r²SCAN+U predicts that Cu$_6$CrO$_8$ (space group Fm$\bar{3}$m, cubic) has a ferromagnetic stabilization energy relative to the lowest competing magnetic order of -33.7 meV per magnetic atom.